ωB97X-D3(BJ) gives the gas-phase reaction Hf(CH3O)3Cp + cyclo[NHSiH2NHSiH2] → Hf(NHSiH2NHSiH2OCH3)(CH3O)2Cp (second reactant: a molecular model of a silazane ring of two Si; surface modeled: silicon nitride) (remark: the new group bends back onto the metal, which a surface may not allow; a structure keeps a stray imaginary mode) a reaction entropy at 298 K and 1 bar of -210.2 J/(mol K) and a zero-point contribution to the reaction enthalpy of 13.8 kJ/mol.